Computed values

LDA run on Mo2GaC [P-6m2, no. 187] (remark: doubtful: it includes the strain energy of another functional's geometry) finished: total energy with respect to the R3m structure = 63.08 meV atom⁻¹
MACE-MPA-0+D3(BJ) (machine-learned potential) run on Zn2SSe [P3m1, no. 156] finished: total energy with respect to the R3m structure = 3.45 meV atom⁻¹
MS2 run on GaAlN2 [P3m1, no. 156] finished: total energy with respect to the R3m structure = -11.11 meV atom⁻¹
r2SCAN+D4 run on rock-salt InSe [Fm-3m] (remark: doubtful) finished: total energy with respect to the R3m structure = 109.0 meV atom⁻¹
RPA@r2SCAN run on SnHfO3 [Pm-3m, no. 221] finished: total energy with respect to the R3m structure = 155.7 meV atom⁻¹
r2SCAN+D3(BJ) run on Te2Se [Cmcm, no. 63] (remark: doubtful) finished: total energy with respect to the R3m structure = 39.05 meV atom⁻¹
PET-MAD-S 1.6 (machine-learned potential) run on MgZnS2 [Pmc21, no. 26] finished: total energy with respect to the R3m structure = -7.23 meV atom⁻¹
RPA@r2SCAN run on ZnHOF [R3m], started as Cm finished: total energy with respect to the R3m structure = -1.52 meV atom⁻¹
PET-OMat-S (machine-learned potential) run on germanium carbide [P-6m2, no. 187] finished: total energy with respect to the R3m structure = 1199 meV atom⁻¹
HSE run on niobium gallium carbide MAX phase [P63/mmc, no. 194] (remark: doubtful: it includes the strain energy of another functional's geometry) finished: total energy with respect to the R3m structure = -3.96 meV atom⁻¹
TM run on magnesium telluride [F-43m, no. 216] finished: total energy with respect to the R3m structure = 0.46 meV atom⁻¹
RPA@r2SCAN run on V2GaC [R-3m, no. 166] finished: total energy with respect to the R3m structure = 50.75 meV atom⁻¹
bond-order (force field) run on CdZnTe2 [I-42d, no. 122] finished: total energy with respect to the R3m structure = -14.63 meV atom⁻¹
RPA@r2SCAN run on Zr2GaC [R-3m, no. 166] finished: total energy with respect to the R3m structure = -13.81 meV atom⁻¹
SevenNet-l3i5+D3(BJ) (machine-learned potential) run on Mg2STe [I-42d, no. 122] finished: total energy with respect to the R3m structure = -34.14 meV atom⁻¹
HSE run on rock-salt germanium telluride (remark: doubtful: it includes the strain energy of another functional's geometry) finished: total energy with respect to the R3m structure = 34.89 meV atom⁻¹